ilmenite-type NbLiO₃ in R3̄, In dopant on a Nb site, 1 out of 8 / DFT (LDA) / total spin magnetic moment of the cell: 2 μB / largest atomic spin magnetic moment: 0.286 μB
TiBa₂O₄ in P2₁/c, Fe dopant on a Ti site, 1 out of 4 / r2SCAN+rVV10 / total spin magnetic moment of the cell: 4 μB / largest atomic spin magnetic moment: 2.914 μB
HfSHBr, In substituting for Hf in a sheet, 1 in 9 / DFT (LDA) (remark: doubtful) / total spin magnetic moment of the cell: 0.478 μB / largest atomic spin magnetic moment: 0.029 μB
MgSiO3 post-perovskite in Cmcm, Ta substituting for Mg, 1 in 12 / DFT-r2SCAN / total spin magnetic moment of the cell: 1 μB / largest atomic spin magnetic moment: 0.526 μB
ilmenite-type ZnSiO₃ in R3̄, Rh dopant on a Si site, 1 out of 8 / DFT-r2SCAN / total spin magnetic moment of the cell: 1 μB / largest atomic spin magnetic moment: 0.505 μB
Al₂CaO₄ in P2₁/m, Mo dopant on a Ca site, 1 out of 4 / DFT-r2SCAN / total spin magnetic moment of the cell: 4 μB / largest atomic spin magnetic moment: 2.426 μB
2H-GaP, Co dopant on a Ga site, 1 out of 18 / mBJ / total spin magnetic moment of the cell: 2 μB / largest atomic spin magnetic moment: 1.999 μB
Al₆GaPAs₆ in R3m, neutral P interstitial, supercell of 42 atoms / DFT (LDA) (remark: doubtful) / total spin magnetic moment of the cell: 0.000 μB / largest atomic spin magnetic moment: 0.000 μB
CrCoCu₂O₄ in C2/m, Ga dopant on a Cr site, 1 out of 4 / r2SCAN+rVV10 / total spin magnetic moment of the cell: 3 μB / largest atomic spin magnetic moment: 2.525 μB
alpha-W₂La₂O₉, Ba dopant on a W site (5-fold site), 1 out of 4 / BLYP / total spin magnetic moment of the cell: 4 μB / largest atomic spin magnetic moment: 0.751 μB
Zn₃HgCd₂S₆ in P3m1, Cu dopant on a Zn site (site 1 of 3), 1 out of 12 / SOGGA (remark: doubtful: the moment doesn't fit the electron count, so bands are partly filled on this k-mesh) / total spin magnetic moment of the cell: 0.555 μB / largest atomic spin magnetic moment: 0.193 μB
BiCuBaSe₃ in P1̄, Co dopant on a Cu site, 1 out of 6 / DFT-r2SCAN / total spin magnetic moment of the cell: 2 μB / largest atomic spin magnetic moment: 1.897 μB
CrCsP₂S₇ in C2, Cl dopant on a S site (site 1 of 4), 1 out of 28 / SOGGA / total spin magnetic moment of the cell: 11 μB / largest atomic spin magnetic moment: 2.814 μB
Fe₂NbBa₃O₉ in P3̄m1, neutral Ba vacancy (site 1 of 2), supercell of 30 atoms / HSE12s / total spin magnetic moment of the cell: 19.96 μB / largest atomic spin magnetic moment: 4.223 μB
rock salt PbSe in Fm3̄m, Ti dopant on a Pb site, 1 out of 16 / TASK (remark: doubtful) / total spin magnetic moment of the cell: 1.995 μB / largest atomic spin magnetic moment: 1.429 μB
Li₃PS₄ in Pmn2₁, Br dopant on a S site (site 2 of 3), 1 out of 16 / r2SCAN+D3(BJ)-ATM / total spin magnetic moment of the cell: 1 μB / largest atomic spin magnetic moment: 0.277 μB